DFT results

Compound, Case, Functional, Remark, Result
atomic O adsorbed on Mo(321) precovered with 2.4 (Cp) per nm², 1.67 nm² cell, optB88-vdW//rev-vdW-DF2, the same calculation in rev-vdW-DF2 missed its lab check on clean surfaces; the layer has a lower arrangement that the search missed, ΔE_f [H2O(g)/H2(g) reference] -1.82 eV
"SiH3SiH2 adsorbed on the I-precovered (5.6 nm⁻²), Si-terminated (112) surface of tetragonal MoSi2", simulation cell of 1.24 nm² in the surface plane, RPBE//rev-vdW-DF2, "the same calculation in rev-vdW-DF2 missed its lab check on clean surfaces; the surface itself rearranges; the layer rearranges into a higher form than its reference, and a lower one may exist; the search may have missed a lower arrangement of the layer", ΔE_f [SiH4(g)/H2(g) reference] 1.17 eV; ΔΔE_ads vs. clean surface (positive = weaker binding) 1.54 eV
H adatom on Al/Ni-terminated NiAl(110) with 3.2 CH2CHCH2 per nm² preadsorbed, simulation cell of 0.94 nm² in the surface plane, r²SCAN+rVV10//rev-vdW-DF2, the same calculation in rev-vdW-DF2 missed its lab check on clean surfaces; the layer rearranges into a lower form than its reference, ΔE_f (vs. H2(g)) -0.52 eV; ΔΔE_ads vs. clean surface (positive = weaker binding) -0.07 eV
NH2NH on Rh(111) at an initial Cp coverage of 1.9 nm⁻², simulation cell of 1.57 nm² in the surface plane, r²SCAN+rVV10//rev-vdW-DF2, the same calculation in rev-vdW-DF2 missed its lab check on clean surfaces; the slab's lower magnetic state isn't used, ΔE_f [NH3(g)/H2(g) reference] 0.77 eV
SiH3SiH2 adsorbed on Ni/Si-terminated NiSi(111) precovered with 8.6 CO per nm², 1.16 nm² cell, RPBE//rev-vdW-DF2, "the same calculation in rev-vdW-DF2 missed its lab check on clean surfaces; the surface itself rearranges; the layer rearranges into a higher form than its reference, and a lower one may exist", ΔE_f [SiH4(g)/H2(g) reference] 1.15 eV; ΔΔE_ads vs. clean surface (positive = weaker binding) 1.53 eV
CHCHCO on the (100) surface of iridium, -, r²SCAN+rVV10//rev-vdW-DF2, the same calculation in rev-vdW-DF2 missed its lab check, "formation energy E_f with respect to gaseous CH4, H2O and H2 3.06 eV"
SiCHCH2 adsorbed on Al/Cu-terminated θ-CuAl2(101), -, r²SCAN+rVV10//rev-vdW-DF2, the same calculation in rev-vdW-DF2 missed its lab check, "formation energy E_f with respect to gaseous CH4, SiH4 and H2 2.27 eV"
N on O's site near the interface of amorphous SiO2 on amorphous InGaZnO4, "5.5 Å into the amorphous SiO2 from interface 1, at a site bonded to 2 Si, Fermi level at the VBM of amorphous InGaZnO4, against N2 molecules and O2 molecules", DFT-HSE06, one site in one model; includes a wider rearrangement of the stack; not converged with the cell's size; an unsure charge correction; not checked against measurements, formation energy for a defect charge of +5 0.94 eV; formation energy for a defect charge of +4 1.33 eV; formation energy for a defect charge of +3 1.57 eV
molecular O2 at an interstitial site in a-In-Zn-O (In:Zn atomic ratio 1:3), "at a site beside a void where it rests at charge 0 as a triplet O2 molecule, with O bonded to Zn at 2.45 Å, In at 2.46 Å, and O bonded to Zn at 2.34 Å, Fermi level at the conduction band minimum, against O2 gas", HISS, "a learned potential made the glass; not checked against measurements, and a related check on crystals missed; without dispersion; one site in one model", energy of formation for charge state -1 0.11 eV; energy of formation for charge state -2 -0.56 eV
"O vacancy near the SiO2/strained-Si0.75Ge0.25(110) interface, strain set by Si", "within amorphous SiO2 at 3.5 Å from interface 1, bonded neighbors of site: 2 Si, E_F − E_V(Si0.75Ge0.25) = 0, vs. molecular O2", HISS, one site in one model; not checked against measurements, formation energy for a defect charge of 0 6.09 eV
interstitial oxygen near the 4H-SiC(11-20)/SiO2 interface, "0.4 Å into the amorphous SiO2 from interface 2, bonded to 1 C + 2 Si at charge 0, bonded to 2 Si at charge -2, Fermi level at the VBM of 4H-SiC, against O2 molecules", DFT-HSE06, one site in one model; its rebonding leaves an atom further out short of a bond; its depth differs with its charge; not checked against measurements, formation energy for a defect charge of -1 2.54 eV
"adsorbed CH2 on Ru(0001) bearing 1.3 preadsorbed 2,3-dimethylbutadiene (dmbd) molecules per nm²", "1.59 nm² cell, dmbd: 2,3-dimethylbutadiene", rev-vdW-DF2, this method missed its lab check on clean surfaces, ΔE_f [CH4(g)/H2(g) reference] 0.45 eV